## Cu₂O₂F (I4/mmm)
DFT (r2SCAN) results
abs(CQ) for O: 3.66 MHz
highest ν_NQR(O): 1.10 MHz
zz component of the F electric-field-gradient tensor in its principal axis system: 18.8 ×10²¹ V/m²
F quadrupolar asymmetry parameter ηQ: 0.01

## Cd₃PAt₃ (Pm)
r2SCAN+rVV10 results
minimum cadmium–phosphorus bond distance d_min: 2.48 Å
minimum cadmium–astatine bond distance d_min: 2.88 Å

## Fr₂FeS₂ (Ibam)
r2SCAN+rVV10 results
⟨q_Bader⟩(Fr): 0.78 e
⟨q_Bader⟩(Fe): 0.98 e
⟨q_Bader⟩(S): -1.27 e

## CdNi₂Cl₆ (P3̄1m)
r2SCAN+U+rVV10 results
formation energy relative to the convex hull: 18 meV/atom
mass density: 3.77 g/cm^3

## Rb₃Mg₂CdF₉ (P3̄m1)
DFT (r2SCAN) results
V/N: 14.5 A^3/atom

## Fe₃Ge₄ (C2/m)
DFT (r2SCAN) results
Fe 3d PDOS at EF (states/eV/Fe atom): 0.58
Ge 4s PDOS at EF (states/eV/Ge atom): 0.020
Ge 4p PDOS at EF (states/eV/Ge atom): 0.16

## Y₄Sb₂PSe (P2/m)
r2SCAN+rVV10 results
Drude plasma frequency: 3.66 eV
rms band velocity at the Fermi level: 7.56 ×10⁵ m/s
ρ0λ product: 27.9 ×10⁻¹⁶ Ω m²
ħω_p,min: 3.60 eV
max. plasma freq.: 3.72 eV
electrical resistivity times electron mean free path (ρ·λ) for transport along the best axis: 27.4 ×10⁻¹⁶ Ω m²

## Ca₃Ag₂Ge₄ (C2/m)
DFT (r2SCAN) results
intensity reflection coefficient at 450 nm: 45 %
intensity reflection coefficient at 550 nm: 43 %
intensity reflection coefficient at 633 nm: 43 %
intensity reflection coefficient at 650 nm: 44 %

## Mg2NiRh (P4/mmm)
DFT (r2SCAN) results
G: 62.2 GPa
elastic modulus (E): 158 GPa
Poisson ratio: 0.27
mass density: 6.14 g/cm^3
bulk modulus under hydrostatic loading: 114 GPa
universal anisotropy factor AU: 0.53

## FeHCl₄ (P2₁/m)
r2SCAN+U+rVV10 results
m* of holes at 24° from the normal to (100): 7.2 m_e
hole mass along the b-axis: 9.0 m_e
effective mass of holes in a direction inclined at 3° to [101̄]: 11 m_e

## Rb₃Gd(PO₄)₂ (P3̄m1)
r2SCAN + spin-orbit coupling results
spin magnetisation: 0.35 T

## VBr₂ (vanadium dibromide) (P3̄m1)
r2SCAN+U+rVV10 results
enthalpy of formation: -1.21 eV/atom
experiment: formation enthalpy -365.3 kJ/mol (298 K)

## BaAgNbSe₄ (P2₁/m)
r2SCAN+rVV10 results
⟨q_Bader⟩(Ag): 0.31 e
⟨q_Bader⟩(Ba): 1.50 e
⟨q_Bader⟩(Nb): 1.68 e
⟨q_Bader⟩(Se): -0.87 e

## ZnS (zinc monosulfide) (P6₃mc)
DFT (r2SCAN) results
⟨V_Bader⟩(Zn): 13.1 Å³
⟨V_Bader⟩(S): 26.0 Å³

## BaZnVF₇ (P2₁/c)
r2SCAN+U results
formation energy relative to the convex hull: 0.0 meV/atom
mass density: 4.87 g/cm^3

## Na₂CeVF₈ (P2/m)
r2SCAN+U results
formation energy relative to the convex hull: 81 meV/atom
mass density: 4.00 g/cm^3

## Al2(SeO3)3 (P63/m)
r2SCAN + spin-orbit coupling results
r2SCAN gap with SOC: 5.32 eV

## Cd₄SiS₆ (Cc)
hybrid DFT (HSE06) results
calculated minimum direct band gap: 2.55 eV
calculated band gap including spin-orbit coupling: 2.55 eV
experiment: band gap 2.75 eV (monoclinic)

## K₄Na₂Fe(HF₂)₃F₆ (P2)
r2SCAN+U results
electron density-of-states effective mass: 21 m_e
conduction band effective density of states Nc at 300 K: 2.4e+21 cm^-3
separation between the lowest conduction band and the next one of the same spin: 0.00 eV
separation between the spin-up and spin-down conduction band minima: 2.93 eV
hole mass: 9.7 m_e
m*_DOS,h: 6.6 m_e

## ScMgAu₂Ga₂ (P3̄m1)
DFT (r2SCAN) results
Ga 4p orbital occupancy per atom: 2.8
DOS-weighted average of E − EF over occupied Ga 4p states: -3.22 eV

## Sc₆GaTe₃S₂ (C2/m)
DFT (r2SCAN) results
zz component of the Ga electric-field-gradient tensor in its principal axis system: 0.86 ×10²¹ V/m²
Ga quadrupolar asymmetry parameter ηQ: 0.24
abs(CQ) for Ga: 3.55 MHz
highest ν_NQR(Ga): 1.79 MHz
zz component of the S electric-field-gradient tensor in its principal axis system: -0.57 ×10²¹ V/m²
S quadrupolar asymmetry parameter ηQ: 0.17

## Pd₂Al₁₃ (P1̄)
DFT (r2SCAN) results
σ_abs/V for a small spherical nanoparticle in water at λ = 400–700 nm: 6.6 μm²/μm³
σ_abs/V for a small spherical nanoparticle in water at λ = 700–1350 nm: 1.6 μm²/μm³

## BaIrIn₃ (I4mm)
DFT (r2SCAN) results
⟨q_Bader⟩(Ba): 1.27 e
⟨q_Bader⟩(Ir): -1.35 e
⟨q_Bader⟩(In): 0.03 e

## LiTlPaSe₃ (P2₁/m)
hybrid DFT (HSE06) results
calculated VBM–CBM gap: 2.25 eV